Formula, Symmetry, Method, net magnetic moment μ [μ_B/atom]
Ga2Al5IrO12, P-1, HSE06, 0.0